Calculated properties

Calculations on Al₄P₃As in #38 with DFT (PBE) yield a cell volume per atom of 21.5 A^3/atom.
Calculations on titanium(III) nitride with DFT (PBEsol) yield an electronic density of states near the Fermi level (within about 0.2 eV) of 0.401 states/eV per atom and a mean Fermi speed of 7.365 10⁵ m/s.
Calculations on delta-tantalum(III) nitride with LAK yield a mean Fermi speed of 10.29 10⁵ m/s.
Calculations on IrCu₂Al in #160 (P = 2.5 GPa) with r2SCAN meta-GGA yield a dilatation ΔV/V of -1.224 %.
With DFT-LDA, we obtain for GeZrCSn in P3m1 a cell volume per atom of 19.7 A^3/atom.
Calculations on CdZnGa₄O₈ in #216 (-3.6% equibiaxial strain in (110), other strain components zero) with DFT-LDA yield an effective mass of electrons of 0.25 mₑ.
Calculations on MoRu in #187 (-0.8% (0001) biaxial strain) with DFT (PBEsol) yield a lowest Γ-point phonon frequency excluding acoustic modes (imaginary reported as negative) of 142.1 1/cm.
Calculations on 4H-carborundum (under uniaxial strain of +2.4% in the [11̄00] direction, other dimensions fixed) with PBE+D3 yield a strain energy of 9.129 meV per atom and a stress along the uniaxial loading direction (positive for tension) of 11.54 GPa.